Calculated properties

compound, symmetry, functional, result
CaAlSiBO6, C2, DFT (r2SCAN), volume 9.4 Å³ per atom
bismuth diselenide (BiSe₂), P3̄m1, r²SCAN+rVV10, magnetic moment 0.00 μB per atom